alpha-quartz SiO2 in P3221, Sn on Si's site next to interstitial Li, charge 0, spin 1/2, about C1 symmetry, nucleus: O with 2 Si at 1.61 Å, 3.24 Å from the atom with the most spin
functional: r²SCAN on HSE06 geometries
remark: in a test radical the isotropic part was over 25% off the all-electron value
¹⁷O isotropic hyperfine coupling constant: -36.1 MHz
electron–nuclear dipolar coupling constant T for ¹⁷O (A∥ = A_iso + 2T): -3.87 MHz

HfZrO4 in Pc, H_i-Y_Zr pair, polar orthorhombic phase, Hf and Zr in alternate (001) planes, charge +1, spin 1/2, about C1 symmetry, nucleus: O with 2 Hf at 2.10 to 2.15 Å, 1 O at 2.34 Å and 1 Y at 2.40 Å, with the most spin
functional: r²SCAN on HSE06 geometries
remark: a lower, rearranged state exists; in a test radical the isotropic part was over 25% off the all-electron value
¹⁷O isotropic hyperfine coupling constant: -76.8 MHz
electron–nuclear dipolar coupling constant T for ¹⁷O (A∥ = A_iso + 2T): -84.1 MHz

theta-Al2O3, Mg_Al defect, charge 0, spin 1/2, on the Al site with 6 O at a mean 1.93 Å, about C1 symmetry, nucleus: O with 3 Al at 1.76 to 1.90 Å, 2.94 Å from the atom with the most spin
functional: HSE
remark: HSE06, which gave the structure, may spread the hole too far
¹⁷O isotropic hyperfine coupling constant: -6.17 MHz
electron–nuclear dipolar coupling constant T for ¹⁷O (A∥ = A_iso + 2T): -6.61 MHz
eQV_zz/h at the ¹⁷O nucleus: 2.45 MHz
quadrupolar asymmetry parameter η_Q: 0.26
spin-up minus spin-down electron count in the atom's Voronoi cell: 0.036 electrons
local s-channel spin population (PAW-sphere projection): 0.001 electrons

monoclinic HfO2, Cu_i-C_O pair, charge 0, spin 1/2, on the O site with 4 Hf at a mean 2.20 Å, about C1 symmetry, nucleus: O with 4 Hf at 2.11 to 2.27 Å, 2.73 Å from the atom with the most spin
functional: PBEsol on HSE06 geometries
¹⁷O isotropic hyperfine coupling constant: -7.48 MHz
electron–nuclear dipolar coupling constant T for ¹⁷O (A∥ = A_iso + 2T): -3.09 MHz
eQV_zz/h at the ¹⁷O nucleus: 0.65 MHz
spin-up minus spin-down electron count in the atom's Voronoi cell: 0.021 electrons